Simulation summary

Task: estimate the optPBE-vdW result for ordered TiS₀.₅Te₁.₅ (space group #6) (remark: doubtful: it includes the strain energy of another functional's geometry).
Answer: formation energy -0.9 eV atom⁻¹

Task: estimate the EAM (force field) result for CoPt2Cu (space group P4/mmm).
Answer: K0 214 GPa

Task: estimate the RS-DDH result for C₉Cl₅N (space group #2) (remark: doubtful: the k-mesh, or the interpolation on it, may be too coarse).
Answer: calculated bandgap energy 4.6 eV

Q: What does r²SCAN+D4 give for InCuOTe (space group #129)?
A: The calculated bandgap energy is 0.0 eV.

Q: What does MVS give for La2Y4Li5Cd (space group I4/mmm)?
A: The D(E) averaged from about 0.4 eV below to about 0.4 eV above EF is 1.049 states/eV per atom.

Task: estimate the PET-OMat-S (machine-learned potential) result for Cu₃LaSb₂ (space group #164).
Answer: lowest zone-centre optic mode frequency (negative when imaginary) 46.79 1/cm

Task: estimate the r²SCAN+SOC result for GaCu₂Hf₂SiAs₂ (space group #115).
Answer: D(E) averaged from about 0.2 eV below to about 0.2 eV above EF 0.230 states/eV per atom

Task: estimate the revTPSS result for NbGeC₂ (space group #156) (biaxial ε∥ = -1%, (0001) plane).
Answer: D(E) averaged from about 0.4 eV below to about 0.4 eV above EF 0.327 states/eV per atom

Task: estimate the r²SCAN result for MoAl₂C₂ (space group #187).
Answer: average volume per atom 12 Å3/atom

Q: What does r²SCAN+D3(BJ) give for ZrSPo (space group #62) (uniaxial strain ε = +2% along [100])?
A: The average volume per atom is 29 Å3/atom.

Task: estimate the r²SCAN+rVV10 result for SnMgS₃ (space group #148).
Answer: effective mass of electrons 0.66 m_0

Task: estimate the LDA result for Al₅GaP₆ (space group #157) (uniaxial strain ε = -0.5% along [112̄0]).
Answer: calculated lowest direct band-gap energy E_dir 2.036 eV

Q: What does PBEsol give for Fe₂SrBa₃Se₉ (space group #156) (remark: not the ground state)?
A: The average volume per atom is 28 Å3/atom.

Task: estimate the HSE06 result for Sn₄CuAg₂Ni (space group #12).
Answer: average volume per atom 20 Å3/atom

Task: estimate the PBEsol result for Pt₃Cr (space group #139) (using the CrAu₃ cell parameters).
Answer: average nearest-neighbor distance 2.824 Å and ⟨d⟩ from the Pt site to its 12 NNs 2.852 Å

Q: What does MS2 give for C₁₂H₁₈Cd₂Cl₄N₆Se₂ (space group #2) (remark: doubtful: it includes the strain energy of another functional's geometry)?
A: The formation energy is -0.2 eV atom⁻¹.